First-principles data

At the HSE06 level, Cs<sub>2</sub>KNa<sub>3</sub>I<sub>6</sub> (Cm, monoclinic) (remark: doubtful: it includes the strain energy of another functional's geometry) shows an energy relative to the composition-weighted average of CsK<sub>2</sub>I<sub>3</sub> and CsNa<sub>2</sub>I<sub>3</sub> in their P-3m1 forms of 5.604 meV per atom.